First-principles data

At the ωB97M-V//r2SCAN+rVV10 level, the reaction [C2H6N]* + Ru(tmm)(CO)3 → [C2H6N]Ru(tmm)(CO)2* + CO (Ru(tmm)(CO)3 = tricarbonyl(trimethylenemethane)ruthenium) at a full inhibitor layer of (dimethylamino)trimethylsilane (bound by SiMe3(NMe2) → SiC3H9* + C2H6N*; 0.8 per nm²) on amorphous HfO₂ with no terminating surface groups (1.19 nm² cell) (remark: not checked against measurements; one patch of a glass that a learned potential made) shows a reaction energy to the adsorbed products, relative to the separated reactants of 0.14 eV and a reaction energy between isolated reactants and isolated products of 0.55 eV.